Computed values

the aqueous cleavage of the Si-O bond of SiF2-O in the ring SiF2O(SiH2O)3 (a cluster model of SiO2) by HF, 3 further explicit waters, etchant at 1 mol/L, associative path by r2SCAN-D4/SMD//B3LYP-D4 (remark: this method missed its lab check; in ωB97M-V/SMD it lies below a neighboring minimum, so is no barrier from that side) => free energy of the third activated complex (H transfer) relative to the sum of the individual reactant free energies at 25 °C 22.1 kJ/mol